* InSbSe3 [R3m], atomically thin sheet, 2 layers: LDA (remark: doubtful) ionization potential 5.85 eV
* ordered GaSe0.875S0.125 [Cm], atomically thin sheet, 2 layers: PBE+D3(BJ) (remark: doubtful) ionization potential 5.46 eV